Computed values

GaAl<sub>3</sub>Sb<sub>3</sub>As (Pm, monoclinic) was studied in PBEsol, where its Vickers hardness predicted by an empirical model equals 4.628 GPa, its aggregate compressional wave velocity V<sub>P</sub> equals 4.679 km/s, its transverse sound velocity v<sub>t</sub> of the polycrystalline aggregate equals 2.619 km/s and its Debye temperature from elastic wave velocities equals 287.7 K.

Ga<sub>3</sub>BP<sub>4</sub> (P-43m, cubic) was studied in PBEsol, where its Vickers hardness predicted by an empirical model equals 9.776 GPa, its aggregate compressional wave velocity V<sub>P</sub> equals 6.781 km/s, its transverse sound velocity v<sub>t</sub> of the polycrystalline aggregate equals 4.003 km/s and its Debye temperature from elastic wave velocities equals 507.0 K.